Calculated properties

crystal  case  theory  remark  surface stress σs parallel to the 6.76 Å side of the cell (+ tensile, − compressive) [N/m]  surface stress τ transverse to the 6.76 Å unit-cell edge (τ > 0 tensile) [N/m]  shear surface stress along the 6.76 Å cell edge (absolute value) [N/m]
M-phase (P21/c) ZrO2 (-111) film with 5 layers of metal ions and vacuum on both sides  with 1 × (O added as a peroxide) on each face per 44 Å² cell  r2SCAN+rVV10  not checked against measurements  2.11  0.61  0.95